{"formula": "Lu2BiGa3Mo2O12", "sg": "I41/acd", "case": "(101) slab", "xc": "r2SCAN+U", "surface energy σ [J m⁻²]": 1.50}
{"formula": "NbCu7", "sg": "Fm-3m", "xc": "DFT (r2SCAN)", "computed E_gap [eV]": 0.00}
{"formula": "Pt3Zn2Ga", "sg": "Pmmm", "case": "spin-orbit: if heavy", "xc": "the Boltzmann equation for a metal (r2SCAN, scaled by Ziman's formula, with PBEsol's spin-orbit correction)", "phonon contribution to the resistivity at 77 K from Ziman's formula with the r2SCAN functional and any spin-orbit coupling (SOC) correction [μΩ-cm]": 1.43}
{"formula": "WNiB", "sg": "Pnma", "xc": "r2SCAN, with independent particles", "thin-film extinction coefficient (k) at λ = 365 nm": 2.92, "optical constant n of the film at a wavelength of 365 nm": 3.08}